Pd8AgZn2 (C2/m), (1 0 0) face, d_slab = 6.5 Å by r²SCAN+SOC (remark: doubtful: the average over energy may be far from the value at the Fermi level itself, and can even change the other way) -> density of states within about 0.2 eV of the Fermi level 0.810 states/eV per atom
LaMn2GeSi (I4mm), (1 0 0) face, d_slab = 4.0 Å by PBEsol -> density of states within about 0.2 eV of the Fermi level 0.780 states/eV per atom, spin polarisation near the Fermi level -14.16 %, largest spin moment on one atom 2.876 μB